First-principles data

Task: estimate the LDA result for ε-FeSi-type nickel monosilicide.
Answer: mean density of states in a window of roughly ±0.4 eV centred on EF 0.364 states/eV per atom

Task: estimate the PBEsol result for neutral Ni_Al (next to 6 Al, 6 Co and 2 Ni) in Al7 Co5 Ni2 in C2/m (28-atom cell).
Answer: mean density of states in a window of roughly ±0.4 eV centred on EF 0.637 states/eV per atom, total magnetization of the cell 0.000 μ_B and largest local magnetic moment (spin contribution) 0.000 μ_B

Task: estimate the r2SCAN result for neutral V_Hf (site 3 of 3) in C3 Hf3 N2 Zr2 in P1 (30-atom cell).
Answer: mean density of states in a window of roughly ±0.4 eV centred on EF 0.151 states/eV per atom

Task: estimate the mBEEF result for Au_Rh in L12 TiRh3 (1 in 24).
Answer: mean density of states in a window of roughly ±0.4 eV centred on EF 0.729 states/eV per atom

Task: estimate the r2SCAN result for Al_Sn in Pb3 Sn1 Zr5 in P63/mcm (1 in 4).
Answer: mean density of states in a window of roughly ±0.4 eV centred on EF 0.586 states/eV per atom

Task: estimate the PBEsol result for neutral V_Ge (site 5 of 5) in ordered Sn0.25Ge0.75 in C2 (36-atom cell) (remark: doubtful: it relaxed to a cell whose proportions differ from the given one's by over 8%).
Answer: mean density of states in a window of roughly ±0.4 eV centred on EF 0.221 states/eV per atom

Q: What does r2SCAN give for Mn_Co (site 4 of 4) in Co2 Cu1 Ru1 in R3m (6.25% Mn)?
A: The mean density of states in a window of roughly ±0.4 eV centred on EF is 0.893 states/eV per atom, the spin polarization around the Fermi energy is -20.84 %, the total magnetization of the cell is 35.15 μ_B and the largest local magnetic moment (spin contribution) is 3.655 μ_B.

Task: estimate the r2SCAN result for neutral Au_Pd (site 1 of 3) in Au1 In6 Pd5 in P2/m (24-atom cell) (remark: doubtful).
Answer: mean density of states in a window of roughly ±0.4 eV centred on EF 0.296 states/eV per atom